Simulation summary

formula  case  method  remark  result
amorphous InGaZnO_x (In/Ga/Zn molar ratio 1/3/6)  O atom (bonded to 1 Ga and 3 Zn; 2.96 Å from the defect) at an O vacancy with one H 3.6 Å away (charge -1; as H on metal; the missing O was bonded to 4 Zn; the metals nearest to the vacant site are Zn at 1.6 Å, In at 1.6 Å, Zn at 1.9 Å, Zn at 3.3 Å and Zn at 3.5 Å)  DFT (r2SCAN)  such values missed their lab check; a learned potential made the glass; metals trap two of the electrons, and in HSE06 such forms are almost never as stable as charge +1; the sign means little, as η is near 1  ¹⁷O quadrupolar coupling constant C_Q -2.02 MHz; asymmetry parameter η of the electric field gradient tensor 0.99
amorphous InGaZnO4  O atom (bonded to 2 In and 1 Zn; 3.73 Å from the defect) at an O vacancy holding one H (charge -1; as H on metal; the missing O was bonded to 3 In and 1 Zn; nearest metals In at 2.1 Å, In at 2.1 Å, In at 2.4 Å, Zn at 2.4 Å and Zn at 3.0 Å)  LAK on r²SCAN geometries  such values missed their lab check; a learned potential made the glass; it may ionize in a larger cell; metals trap two of the electrons, and in HSE06 such forms are almost never as stable as charge +1  ¹⁷O quadrupolar coupling constant C_Q 4.48 MHz
amorphous InGaZnO_x (In/Ga/Zn molar ratio 2/3/1)  O atom (bonded to 1 In, 1 Ga and 1 Zn at 1.90 to 2.15 Å), quenched sample no. 3, free of defects  DFT (r2SCAN)  such values missed their lab check; a learned potential made the glass  ¹⁷O quadrupolar coupling constant C_Q 2.89 MHz; asymmetry parameter η of the electric field gradient tensor 0.50
amorphous In-Zn oxide (In:Zn = 1:5)  O atom (bonded to 1 In and 3 Zn; 2.86 Å from the defect) at interstitial H (charge +1; as a hydroxyl; nearest metals Zn at 2.3 Å, Zn at 2.4 Å, In at 2.5 Å, In at 2.7 Å and Zn at 2.9 Å)  HSE06 on r²SCAN geometries  such values missed their lab check; a learned potential made the glass  ¹⁷O quadrupolar coupling constant C_Q 1.93 MHz